DFT results

formula; space group; system; theory; remark; result
Pb2PdCl6; P21/c; (001) surface, 16.1 Å film; HSE06; -; conduction band minimum below the vacuum level 4.3 eV
SmSeO₃Cl(010); No. 62; 3.6 Å film; HISS; -; net magnetic moment μ 0.8 Bohr magnetons per atom
Cs₆AgAu₃I₂; No. 5; -; PBEsol; -; mean atomic volume 50 Å^3/atom
BaSrFe2Rh2P4; C222; -; WC; -; density of states N(E) averaged over approximately EF ± 0.4 eV 0.470 states/eV per atom
Co₄Pd; No. 164; -; r2SCAN; -; E_form 0.0 eV atom⁻¹
ScZr₂Au₆(100); No. 12; 4.3 Å film; r2SCAN; -; work function 3.6 eV
SnGe4; C2/m; neutral Ge vacancy (site 3 of 4), 30-atom cell, Sn-rich; r2SCAN+rVV10; -; formation enthalpy 2.3 eV
Hf₆N₂O; No. 162; Se_N defect, 1 in 6; optB88-vdW; doubtful: it includes the strain energy of another functional's geometry; ΔE_sub 3.6 eV
Pt₃In₂; No. 194; Bi_Pt defect, 1 in 24; PBEsol; -; density of states N(E) averaged over approximately EF ± 0.4 eV 0.288 states/eV per atom
Sr2MnTeO6; I4/m; (100) surface, 11.2 Å film; SevenNet-0 (machine-learned potential); not the ground state; E_surf 0.9 J/m2
La₂OSe₂; No. 36; -; HISS+SOC; -; electron effective mass 0.56 m0
SrRhPF; No. 129; -; PBEsol; -; density of states N(E) averaged over approximately EF ± 0.4 eV 0.467 states/eV per atom